compound, space group, theory, remark, result
Y3Ga5SiO14, P3, r²SCAN shifted to the HSE06 gap, -, "direct absorption onset at α = 1 μm⁻¹ 5.56 eV; calculated absorption onset relative to the band gap 0.10 eV; direct absorption onset at α = 10 μm⁻¹ 6.47 eV; coefficient of direct absorption for 589 nm light 0.00 per μm; ideal solar cell efficiency η (thickness L = 0.5 μm, direct absorption) 0.0 %"
Ca3Cu2Ge4, C2/m, r2SCAN, -, absorption cross section per unit volume of a small sphere in water from 400 to 700 nm 14 μm²/μm³; absorption cross section per unit volume of a small sphere in water from 700 to 1350 nm 8.0 μm²/μm³
Ba3Zn4Al2, C2/m, r2SCAN, -, wavelength of the reflectance dip 490 nm; dip reflectivity R_dip 44 %
Sr3Mg7Ag2, R-3m, r2SCAN, -, electric field gradient V_zz at Ag -3.64 ×10²¹ V/m²; EFG asymmetry parameter η at the Ag site 0.00
NiPdPt2, R-3m, r2SCAN, -, absorption cross section per unit volume of a small sphere in water from 400 to 700 nm 14 μm²/μm³; absorption cross section per unit volume of a small sphere in water from 700 to 1350 nm 2.6 μm²/μm³
Rb2CeU3O12, R-3m, r2SCAN, -, electric field gradient V_zz at U 13.4 ×10²¹ V/m²; EFG asymmetry parameter η at the U site 0.87
Rb6TeO6, R-3, r²SCAN shifted to the HSE06 gap, -, "direct absorption onset at α = 1 μm⁻¹ 3.47 eV; calculated absorption onset relative to the band gap 0.66 eV; direct absorption onset at α = 10 μm⁻¹ 3.93 eV; coefficient of direct absorption for 589 nm light 0.00 per μm; ideal solar cell efficiency η (thickness L = 0.5 μm, direct absorption) 1.5 %"
Ti4SnC2Se, P-6m2, r2SCAN, -, rigidity modulus 108 GPa; Young modulus 263 GPa; Poisson coefficient 0.22; D_calc 6.05 g/cm^3; K 154 GPa; universal anisotropy 0.02
BaSrFe4O8, Cmc2_1, r²SCAN+U, -, maximum spin moment within an atomic sphere 3.67 Bohr magnetons; E(best non-AM order) − E(best AM order) -32 meV per magnetic atom
NiPtZn2, P4/mmm, r2SCAN, -, rigidity modulus 69.6 GPa; Young modulus 185 GPa; Poisson coefficient 0.33; D_calc 12.3 g/cm^3; K 182 GPa; universal anisotropy 1.1
InTi4Se8, F-43m, r2SCAN, -, magnetic transition temperature from mean-field theory (MFT) 283 K; Curie–Weiss θ 246 K; energy span of the magnon dispersion 265 meV; fastest spin-wave speed 10 km s⁻¹
MgHf2Ir3, P4/mmm, r2SCAN, -, interband part of Im ε(ω) at a photon energy of 0.5 eV 40; interband part of Im ε(ω) at a photon energy of 0.75 eV 38; interband part of Im ε(ω) at a photon energy of 1 eV 27; interband part of Im ε(ω) at a photon energy of 1.25 eV 20; interband part of Im ε(ω) at a photon energy of 1.5 eV 18; interband part of Im ε(ω) at a photon energy of 2 eV 21
Na4CdU3N8, R-3m, r²SCAN shifted to the HSE06 gap+SOC, -, "calculated absorption onset relative to the band gap 0.10 eV; direct absorption onset at α = 10 μm⁻¹ 3.04 eV; coefficient of direct absorption for 589 nm light 0.00 per μm; ideal solar cell efficiency η (thickness L = 0.5 μm, direct absorption) 18.3 %"
La4Pt3Sn, Pmm2, r2SCAN, "metallic, and in good metals electrons carry most of the heat", K/μ 3.65; longitudinal speed of sound 3.33 km s⁻¹; transverse elastic wave velocity v_t 1.49 km s⁻¹; mean sound velocity v_m 1.68 km s⁻¹; Debye temperature 167 K; minimum lattice thermal conductivity 0.39 W/m·K
TlYVCl6, P-31c, r²SCAN+U+rVV10, -, V/N 29 Å^3/atom
CaLaMg4Pt2, Amm2, r2SCAN, -, partial DOS of Ca 3d states at E_F per eV and Ca atom 0.54; partial DOS of La 5d states at E_F per eV and La atom 1.24; partial DOS of La 4f states at E_F per eV and La atom 0.15; partial DOS of Pt 5d states at E_F per eV and Pt atom 0.16